Calculated properties

Within rev-vdW-DF2, the reaction Rh(MeCp)* + O* → Rh* + cyclo[C(CH3)(O)CHCHCHCH]* on Rh(100) (remark: this method missed its lab check; a ligand is bound by another atom than usual; an adsorbate's ring lies on the surface, and has nearly left its metal; the saddle is only one stage's, and another may be higher; DFT didn't follow the whole path) is found to have an activation barrier with respect to the separately adsorbed reactants of 1.81 eV. Within binary-encounter-Bethe (BEB) theory on G0W0 levels//ωB97X-D3(BJ), gaseous Sn(acac)2 (name: bis(acetylacetonato)tin) (remark: not checked against measurements) is found to have a position of the maximum in the electron ionisation cross-section of 76 eV. Within CCSD(T)//ωB97X-D3(BJ), the gas-phase dissociative ionization e⁻ + Te(NHMe)(NEtMe) → Te(NHMe) + NEtMe⁺ (rearranged) + 2 e⁻ (remark: not checked against measurements) is found to have a thermodynamic threshold (T = 0 K) of 7.10 eV. An O atom (bonded to 1 In and 3 Zn; 3.23 Å from the defect) at interstitial H (charge -1; as H on metal; nearest metals Zn at 1.6 Å, In at 2.2 Å, Zn at 2.4 Å, In at 3.1 Å and Zn at 3.1 Å) in amorphous In-Zn oxide (In:Zn = 1:2) was studied in DFT (r2SCAN) (remark: such values missed their lab check; a learned potential made the glass; usually not the lowest form at this charge), where its ¹⁷O quadrupolar coupling constant C_Q equals -0.76 MHz and its ηQ equals 0.30. Within DFT (r2SCAN), an O atom (bonded to 2 In and 1 Ga; 2.84 Å from the defect) at an O vacancy holding one H (charge -1; as H on metal; the missing O was bonded to 4 In; nearest metals In at 2.0 Å, In at 2.1 Å, In at 2.3 Å, In at 2.4 Å and In at 3.8 Å) in a-In-Ga-O (cation ratio In:Ga = 1:1) (remark: such values missed their lab check; a learned potential made the glass; it may ionize in a larger cell; metals trap two of the electrons, and in HSE06 such forms are almost never as stable as charge +1) is found to have a ¹⁷O quadrupolar coupling constant C_Q of 5.01 MHz and a ηQ of 0.09. Within hybrid DFT (HSE06), a Ru dopant on a Cd site in CdTe (cadmium telluride) (net spin moment: 0 μB for charge +2, 1 μB for charge +1) (remark: such values missed their lab check) is found to have a PL band width W(0 K) for electron capture by the +2 state of 0.12 eV. one F atom filling a monovacancy 2.3 Å beneath the Ru(10-11) surface was studied in rev-vdW-DF2 (remark: this method missed its lab check on pure metals), where its F-for-Ru substitutional energy with μ(F) = E(HF, gas) − ½E(H2, gas) and μ(Ru) = E(solid Ru) per atom equals 4.44 eV and its energy change on moving the impurity to this site from an equivalent site 4.4 Å below the surface equals -0.01 eV. pyridine adsorbed on α-quartz SiO2(0001) with 9.7 F per nm² (adsorbed without dissociation, 0.70/nm²) was studied in rev-vdW-DF2//r²SCAN+rVV10 (remark: not checked against measurements), where its adsorption energy (negative if bound) equals -0.66 eV. Within PBEsol on HSE06 geometries, a Si dopant on an Al site adjacent to a Ga dopant on an Al site in theta-alumina (charge 0, spin 1/2, on the Al site with 4 O at a mean 1.77 Å and the Al site with 4 O at a mean 1.77 Å, about C1 symmetry, nucleus: Al with 6 O at 1.80 to 2.02 Å, 3.28 Å from the atom with the most spin) (remark: this charge is never the stable one) is found to have a quadrupole coupling constant CQ(²⁷Al) of -6.42 MHz and a net spin within the atom's Voronoi cell of 0.016 electrons. CH3CH(CH3)CH3 on Al-terminated Ni2Al3(10-11) was studied in r²SCAN+rVV10//rev-vdW-DF2 (remark: the same calculation in rev-vdW-DF2 missed its lab check on binding energies), where its ΔG_ads (harmonic approximation, 200 °C, 10 Pa) equals 0.69 eV, its ΔG_ads (harmonic approximation, 300 °C, 10 Pa) equals 0.90 eV and its ΔG_ads (harmonic approximation, 400 °C, 10 Pa) equals 1.12 eV. A S dopant on a N site adjacent to a Ga dopant on an Al site in AlN (aluminum nitride) (charge 0, spin 1/2, about Cs symmetry, nucleus: Al with 4 N at 1.89 to 1.92 Å, 2.64 Å from the atom with the most spin, mean of 2 alike) was studied in r²SCAN on HSE06 geometries (remark: the sign means little, as η is near 1), where its quadrupole coupling constant CQ(²⁷Al) equals -1.93 MHz. As on Ga's site next to interstitial H in zinc-blende GaAs (F-43m) (charge 0, spin 1/2, about C3v symmetry, nucleus: Ga with 4 As at 2.45 to 2.46 Å, 6.05 Å from the atom with the most spin, mean of 6 alike) was studied in hybrid DFT (HSE06) (remark: this charge is never the stable one), where its net spin within the atom's Voronoi cell equals 0.006 electrons, its PAW-sphere s spin population of the atom equals 0.002 electrons and its p contribution to the site's PAW-sphere spin magnetisation equals 0.003 electrons. The reaction Si-Si + NH3 → Si-NH2 + H-Si of one molecule with one Si-Si bond in amorphous SiO_x network with stoichiometry x = 1.75 (represented by Si40O70) (for one 2.32 Å bond taken as typical, between an attacked Si with 3 O and 1 Si nearest neighbours and a leaving Si with 2 O and 2 Si at 106°, 106° and 117° to the bond) was studied in r²SCAN on r²SCAN+rVV10 geometries (remark: barely checked against measurements; the glass is a bond-switching model; other bonds change too; probably about 0.2 eV too low, to judge by coupled cluster on molecules; includes the molecule's move from another atom, where it may react more easily; the search may have missed a lower form), where its E_act with respect to the molecule's most favorable state next to the bond equals 2.99 eV. A Ti dopant on a Hf site adjacent to a Sr dopant on a Hf site in monoclinic hafnium oxide (charge -1, spin 1/2, about C1 symmetry, nucleus: O with 1 Ti at 1.86 Å, 1 Hf at 2.12 Å, 1 O at 2.12 Å and 1 Sr at 2.50 Å, 2.12 Å from the atom with the most spin) was studied in PBEsol on HSE06 geometries (remark: this charge is never the stable one), where its isotropic hyperfine interaction with the oxygen-17 nucleus equals -41.1 MHz, its anisotropic ¹⁷O hyperfine coupling constant b (A∥ = a + 2b) equals -55.0 MHz, its electric quadrupole interaction constant eQV_zz/h of O-17 equals -4.97 MHz and its net spin within the atom's Voronoi cell equals 0.355 electrons. A Co dopant on a Si site in Si2N2O (disilicon dinitride oxide) (Cmc21) (net spin moment: 6 μB for charge +1, 5 μB for charge 0) was studied in DD-r²SCAN (remark: such values missed their lab check), where its Franck–Condon shift dFC in charge state +1, from the geometry of charge state 0 equals 0.98 eV, its mean number of phonons emitted (Huang–Rhys factor) on relaxing in charge state +1 from the charge 0 geometry equals 20, its effective phonon energy ħΩ in charge state +1, along the +1/0 configuration coordinate equals 40 meV, its Franck–Condon shift dFC in charge state 0, from the geometry of charge state +1 equals 0.85 eV, its mean number of phonons emitted (Huang–Rhys factor) on relaxing in charge state 0 from the charge +1 geometry equals 15 and its effective phonon energy ħΩ in charge state 0, along the +1/0 configuration coordinate equals 45 meV. A surface Ga atom (bonded to 3 N, and to Cl of the adsorbate; level with the adsorbate-free surface's top heavy atom; one of 2 alike) beside intact adsorbed ZrCl4 on bare GaN(10-10) (coverage 1.01 per nm²) was studied in PBEsol ΔSCF on r²SCAN+rVV10 geometries (remark: its lab check passed, but had no case like this), where its Ga 2p3/2 relative binding energy (substrate line set to zero) equals 0.34 eV. the aqueous cleavage of the Si-Ge bond of SiH2(GeH3)-GeH3 (a cluster model of SiGe) by HF (6 further explicit waters, etchant at 1 mol/L, associative path) was studied in r²SCAN-D4/SMD//B3LYP-D4 (remark: this method missed its lab check), where its ΔG(separated reactants → reactant complex) at 25 °C equals 29.0 kJ/mol, its first transition-state free energy referenced to the reactants at infinite separation (silicon–fluorine bond formation, 25 °C) equals 67.2 kJ/mol, its ΔG(INT1, adduct) at 25 °C relative to separated reactants equals 63.5 kJ/mol, its Gibbs free energy of the second intermediate (bond cleaved, new group on the central atom) relative to the separated reactants at 25 °C equals 89.2 kJ/mol and its Gibbs free energy of the product complex relative to the separated reactants at 25 °C equals -13.8 kJ/mol. Within DFT (LDA), barium and tungsten co-doped tetragonal-phase HfO2 (P42/nmc), at 6.25% and 6.25% of cation sites, respectively (stress-free, Hf28Ba2W2O64 SQS supercell, one configuration) (remark: the same calculation in r2SCAN+rVV10 missed its lab check; the tetragonal cell is distorted, and is tetragonal only on average) is found to have an energy above the polar orthorhombic phase (Pca2_1) of -6.4 meV per formula unit. gaseous Be(OH)2 (name: dihydroxoberyllium) was studied in binary-encounter-Bethe (BEB) theory on G0W0 levels//ωB97X-D3(BJ) (remark: not checked against measurements), where its total electron ionization cross section at 200 eV equals 4.77 Å², its total electron ionization cross section at 500 eV equals 2.95 Å² and its total electron ionization cross section at 1000 eV equals 1.83 Å². Within hybrid DFT (HSE06), a silicon monovacancy near the interface of Si2N2O with the (001) face of silicon (5.0 Å deep on the Si side of interface 2, 4 Si bonds at the site) (remark: one site in one model; one charge is only metastable; a nearby site is lower; a lower state of another sort isn't counted; the carrier is trapped on other atoms nearby; this method missed its lab check) is found to have an E(-1/-2) − EV, with EV of Si of 1.39 eV, an E_CBM(Si) − ε(-1/-2) of -0.26 eV, a -1/-2 CTL referenced to the VBM of amorphous Si2N2O of 3.18 eV and an EC − Et (-1/-2, a-Si2N2O) of 1.83 eV. the transition state in the aqueous oxidation of the Ge-Ge bond of GeH(GeH3)2-GeH3 (a cluster model of germanium) by H2SO5 (3 further explicit waters, etchant at 1 mol/L, its parts already together, one-step oxidation; at this point: 2 Ge-O bonds form, Ge-Ge breaks and O-O breaks) was studied in B3LYP-D4/C-PCM, where its Ge–Ge distance to the leaving group equals 2.574 angstrom, its imaginary frequency (absolute value) equals 497 cm-1, its germanium–oxygen separation along the forming bond equals 2.486 angstrom and its attack angle relative to the bond to the leaving group equals 60 deg. Within HSE06 on r²SCAN geometries, an O atom (bonded to 2 In and 1 Ga at 1.83 to 2.13 Å) (the lower in coupling of 2 such) in amorphous In-Ga-Zn oxide (In:Ga:Zn = 3:2:1) (defect-free, quenched sample 5) (remark: such values missed their lab check; a learned potential made the glass) is found to have a ¹⁷O quadrupolar coupling constant C_Q of 4.82 MHz. Within ωB97X-D3(BJ), the transition state for the gas-phase addition reaction VOCl3 + BCl3 → V(BCl2O)Cl4 (step 1 of the 2-step path with 2S+1 = 1) is found to have a length of the B–Cl bond that is cleaved in the reaction of 2.01 angstrom, a B-Cl Mayer bond order (bond broken by the reaction) of 0.68, a V–Cl separation for the bond created by the reaction of 2.39 angstrom, a Mayer bond order of the new V–Cl bond made by the reaction of 0.74, a B–O separation for the bond created by the reaction of 1.47 angstrom and a Mayer bond order of the new B–O bond made by the reaction of 0.85. Na on Al's site in Ti2AlN (P63/mmc) was studied in DFT (r2SCAN), where its Na site moment, m(Na) equals 0 μB, its relaxation volume equals 7.8 Å3, its minimum Na-Ti distance equals 2.89 angstrom and its minimum Na-Al distance equals 2.99 angstrom. the gas-phase protolysis WBr5 + PH3 → W(PH2)Br4 + HBr was studied in ωB97M-V//ωB97X-D3(BJ) (remark: this method missed its lab check on transition metals' reaction enthalpies; strong spin-orbit coupling is left out), where its reaction enthalpy ΔHr (298 K) equals 32.8 kJ/mol, its molar Gibbs energy change on reaction at 100 °C and a pressure of 1 bar equals 33.8 kJ/mol, its molar Gibbs energy change on reaction at 200 °C and a pressure of 1 bar equals 33.6 kJ/mol, its molar Gibbs energy change on reaction at 300 °C and a pressure of 1 bar equals 33.2 kJ/mol and its molar Gibbs energy change on reaction at 400 °C and a pressure of 1 bar equals 32.6 kJ/mol. an isolated H adatom on the clean (010) surface of NiSi (space group Pnma, shortest axis b) was studied in r²SCAN+rVV10 (remark: this method missed its lab check on barriers; probably depends on the cell's size; the thin slab distorts; the surface is metastable, as it has a lower form), where its minimum activation energy for surface diffusion by hopping equals 0.734 eV and its adatom migration barrier for hopping in the second most favorable direction equals 0.763 eV. A Cl dopant on a S site in stibnite antimony trisulfide (Pnma) (Wyckoff 4c, CN = 3 (Sb), d_avg = 2.75 Å) was studied in hybrid DFT (HSE06) (remark: this method missed its lab check), where its (+/−) level relative to the valence band maximum equals 1.46 eV and its (+/−) level's depth below the conduction band minimum equals 0.37 eV. interstitial H in amorphous InGaZnO4 (cooled at 270 K/ps) (168-atom sample no. 8, Fermi level at the conduction band minimum, against ½H2) was studied in HISS (remark: a learned potential made the glass; the activation energy is too high, to judge by measurements), where its E_f + Em (lowest formation energy, long-range migration barrier), q = +1 equals 0.36 eV. An O atom (bonded to 3 Ga at 1.81 to 1.95 Å) in non-crystalline Ga2O3 (pristine structure from quench run 5) was studied in DFT (r2SCAN) (remark: such values missed their lab check; a learned potential made the glass), where its ¹⁷O quadrupolar coupling constant C_Q equals 3.98 MHz and its ηQ equals 0.59. Al in an interstitial position in MgZnSe2 (P-4m2) (ordered alloy) was studied in r²SCAN+rVV10 with HSE06 band edges (remark: a lower state may be missing; an unsure finite-size correction; the host's gap may be too narrow), where its (3+/+) level relative to the valence band maximum equals 1.80 eV and its (3+/+) level's depth below the conduction band minimum equals 1.14 eV. Within DFT (r2SCAN), a Ga atom (bonded to 5 O; to 4 O without the defect; 3.91 Å from the defect) at interstitial H (charge -1; as H on metal; nearest metals Ga at 1.7 Å, In at 1.9 Å, Ga at 3.0 Å, Ga at 3.3 Å and In at 3.3 Å) in a-In-Ga-O (cation ratio In:Ga = 1:2) (remark: not checked against measurements; a learned potential made the glass; usually not the lowest form at this charge; without the cell's charged background, about 0.2 eV higher per unit of positive charge; with the core hole its sign may differ) is found to have an initial-state ΔBE(Ga 1s) vs. the Ga mean in the defect-free film of -0.20 eV and a Ga 1s BE shift (initial state only, same atom, defective minus pristine) of -0.15 eV. adsorbed Al(CH3)Cl splitting into adsorbed AlCl and CH3 on the η2-CuAl(001) slab (Al/Cu-terminated, axes b < c < a) was studied in RPBE//rev-vdW-DF2, where its activation barrier relative to the adsorbed reactant equals 0.66 eV.